the gas-phase ligand exchange Pt(CH3)3Cp + GeH4 → PtH(CH3)2Cp + GeH3CH3 was studied in r2SCAN-D4//ωB97X-D3(BJ) (remark: not checked against measurements), where its enthalpy change of the reaction at 298 K equals -39.6 kJ mol⁻¹.
Within PBE0-D3(BJ)//ωB97X-D3(BJ), the gas-phase formation of W(CH₃O)₃F₃ and HF from W(CH₃O)₂F₄ and CH₃OH by protonolysis (remark: the same calculation in ωB97M-V missed its lab check on transition metals' reaction enthalpies) is found to have an enthalpy change of the reaction at 298 K of 4.8 kJ mol⁻¹.
Within r2SCAN-D4//ωB97X-D3(BJ), the gas-phase oxidative-addition pathway from Pt(PF₃)₃ + CH₃CH₂I to Pt(C₂H₅)I(PF₃)₃ (remark: the same calculation in ωB97M-V missed its lab check on transition metals' reaction enthalpies; the path may end in a higher isomer of the product) is found to have an enthalpy change of the reaction at 298 K of -56.1 kJ mol⁻¹.
the gas-phase protolysis CrO2Cl2 + (CH3)3CNH2 → CrO2((CH3)3CNH)Cl + HCl was studied in r2SCAN-D4//ωB97X-D3(BJ) (remark: the same calculation in ωB97M-V missed its lab check on transition metals' reaction enthalpies), where its enthalpy change of the reaction at 298 K equals -9.3 kJ mol⁻¹.